DFT results

hexagonal La2O3 (P-3m1), Mg on La's site by r2SCAN with HSE06 band edges (remark: further charges may be stable) -> (−/+) level relative to the valence band maximum 1.20 eV, (−/+) level's depth below the conduction band minimum 4.09 eV
PaSiBr (R-3m) by r2SCAN+rVV10 -> absolute local spin moment on Pa including SOC 0.68 Bohr magnetons, total spin magnetic moment with spin-orbit coupling 0.90 μB per formula unit
monoclinic Y4N2Te3 (P2_1/c), (100) facet, Te-terminated, with Te and Y beneath, from the bulk band edges by r2SCAN+rVV10 -> CBM depth below vacuum 3.27 eV
4H-SiC, S substituting for C paired with Ge substituting for Si by DFT (r2SCAN) -> (+/2+) level relative to the valence band maximum 2.09 eV, (0/+) level relative to the valence band maximum 2.35 eV
Pd5ZnSe (P4/mmm), (001) surface, ending in half a plane of Se over 2 Pd by DFT (r2SCAN) -> surface relaxation Δz of the outer Se atoms (relative to the slab center, outward positive) -0.23 Å
hexagonal Cd(OH)Br (P6_3mc) by r2SCAN+rVV10 -> layer strain upon isolation from the bulk -0.8 %, interlayer distance in the bulk crystal 5.25 Å, d_min (interlayer, atom to atom) 2.75 Å
monoclinic ordered Mg0.25Zn0.75S (Pm), (010) facet, MgZnS2-terminated, with Zn2S2 beneath, from the bulk band edges by hybrid DFT (HSE06) -> CBM depth below vacuum 3.01 eV
YAl3N4 (Cm), interstitial Ni by r2SCAN with HSE06 band edges (remark: further charges may be stable) -> number of unpaired spins in charge state +3 1, number of unpaired spins in charge state +2 2, number of unpaired spins in charge state +1 1, number of unpaired spins in charge state 0 0.00
cubic Sc3Ni20B6 (Fm-3m), nickel–scandium anti-site defect pair, charge: 0 by DFT (r2SCAN) -> antisite pair formation energy (nearby sites) 1.70 eV
rock-salt LaAs (Fm-3m), (111) facet, terminated by a half layer of La, with As beneath by r2SCAN+rVV10 -> tensile surface stress τ averaged over in-plane directions -0.5 N/m
alpha-quartz SiO2, Cu interstitial paired with S substituting for O by PBE0 (remark: S_O–Cu_i(+2) is lower with its parts further apart) -> pairing energy for (S(O)-Cu(i))^2+ from S(O)^+ + Cu(i)^+ (energy cost of separating the pair) 0.27 eV
monoclinic NiV2S4 (C2/m), (20-1) facet, S-terminated, with VS beneath by DFT (r2SCAN) -> sphere-integrated magnetic moment of the topmost vanadium atoms 1.40 Bohr magnetons, sphere-integrated magnetic moment of the topmost nickel atoms 1.25 Bohr magnetons